Compound, Symmetry, System, Functional, Remark, Result
OH-terminated β-Ga2O3(010) with 5.8 terminal and 5.8 bridging hydroxyls per nm², -, "C atom (in C4H10AlO; bonded to 3 H and C; one of 2 alike) of the adsorbed product of the step O-H* + AlMe2(OiPr) → O-AlMe(OiPr)* + CH4, at a coverage of 0.73/nm²", r2SCAN ΔSCF on r2SCAN+rVV10 geometries, not checked against measurements; the product may have lower forms, core-level C 1s binding-energy shift (relative to C bonded to 3 H and C in gaseous AlMe2(OiPr)) -0.59 eV; initial-state part of the C 1s shift (relative to C bonded to 3 H and C in gaseous AlMe2(OiPr)) 0.50 eV; final-state (screening) part of the C 1s shift (relative to C bonded to 3 H and C in gaseous AlMe2(OiPr)) -1.09 eV
bulk GaF3, R-3c, etch reaction GaF3(s) + 2 CO(g) → GaF3(CO)2(g), RPBE//r2SCAN+rVV10, only r2SCAN+rVV10 has a lab check's verdict, overall reaction energy per atom removed 0.65 eV
monoclinic ZrO2, P21/c, "N on O's site next to Si on Zr's site, charge +2, spin 1/2, on the O site with 3 Zr at a mean 2.09 Å, about C1 symmetry, nucleus: Zr with 7 O at 2.04 to 2.33 Å, 4.4 Å from the atom with the most spin", DFT-HSE06, -, quadrupole coupling eQVzz/h of ⁹¹Zr -34.1 MHz; field-gradient asymmetry η 0.43; net spin on the atom (in its Voronoi cell) 0.003 electrons; net s spin on the atom (in its PAW sphere) 0.001 electrons; net d spin on the atom (in its PAW sphere) 0.002 electrons
CH3 adsorbed on (211)-oriented rhodium after prior adsorption of 1.7 C₅H₅ groups per nm², -, lateral cell area: 1.78 nm², rev-vdW-DF2, the search may have missed a lower arrangement of the layer, net Bader charge on the adsorbate -0.22 e; work function change on adsorption -0.07 eV; highest harmonic wavenumber of the adsorbate 3001 cm-1